formula & space group & theory & result \\
\hline
monoclinic IrLa$_{4}$AsS$_{2}$ & P2/m, no. 10 & r2SCAN+rVV10 & Bader volume averaged over La sites 22.4 Å³; Bader volume averaged over Ir sites 33.3 Å³; Bader volume averaged over As sites 33.4 Å³; Bader volume averaged over S sites 29.8 Å³ \\
tetragonal In$_{2}$Ti$_{4}$C & I4$_{1}$/amd, no. 141 & DFT-r2SCAN & Bader volume averaged over Ti sites 11.9 Å³; Bader volume averaged over In sites 26.4 Å³; Bader volume averaged over C sites 14.0 Å³ \\
orthorhombic Al$_{3}$Ti$_{2}$Hf & Cmmm, no. 65 & DFT-r2SCAN & Bader volume averaged over Hf sites 18.1 Å³; Bader volume averaged over Ti sites 12.9 Å³; Bader volume averaged over Al sites 19.3 Å³ \\
orthorhombic PdCa$_{2}$Si & Amm2, no. 38 & DFT-r2SCAN & Bader volume averaged over Ca sites 15.8 Å³; Bader volume averaged over Pd sites 35.0 Å³; Bader volume averaged over Si sites 32.6 Å³ \\
Hf2NbZn6 & P6/mmm & DFT-r2SCAN & Bader volume averaged over Hf sites 15.3 Å³; Bader volume averaged over Nb sites 16.6 Å³; Bader volume averaged over Zn sites 16.2 Å³ \\
WMo2Te6 & P-6m2 & r2SCAN+rVV10 & Bader volume averaged over W sites 16.8 Å³; Bader volume averaged over Mo sites 16.1 Å³; Bader volume averaged over Te sites 31.7 Å³ \\
triclinic Mn$_{3}$OF$_{5}$ & P$\bar{1}$, no. 2 & r2SCAN+U & Bader volume averaged over Mn sites 9.3 Å³; Bader volume averaged over O sites 14.3 Å³; Bader volume averaged over F sites 13.5 Å³ \\
InAsTe3 & P21/m & r2SCAN+rVV10 & Bader volume averaged over In sites 19.7 Å³; Bader volume averaged over As sites 21.1 Å³; Bader volume averaged over Te sites 36.5 Å³ \\
triclinic CuC$_{3}$N$_{2}$H$_{4}$Cl$_{3}$ & P$\bar{1}$, no. 2 & r2SCAN+rVV10 & Bader volume averaged over Cu sites 11.2 Å³; Bader volume averaged over C sites 9.8 Å³; Bader volume averaged over N sites 12.6 Å³; Bader volume averaged over H sites 3.5 Å³; Bader volume averaged over Cl sites 27.9 Å³ \\
monoclinic Rb$_{2}$AsF$_{8}$ & C2/m, no. 12 & DFT-r2SCAN & Bader volume averaged over Rb sites 26.2 Å³; Bader volume averaged over As sites 5.0 Å³; Bader volume averaged over F sites 16.5 Å³ \\
6H-perovskite Ru$_{2}$ZnBa$_{3}$O$_{9}$ & - & DFT-r2SCAN & Bader volume averaged over Ba sites 21.9 Å³; Bader volume averaged over Zn sites 8.4 Å³; Bader volume averaged over Ru sites 9.7 Å³; Bader volume averaged over O sites 12.4 Å³ \\
trigonal VRh$_{2}$O$_{6}$ & P321, no. 150 & DFT-r2SCAN & Bader volume averaged over Rh sites 11.0 Å³; Bader volume averaged over V sites 6.2 Å³; Bader volume averaged over O sites 10.3 Å³ \\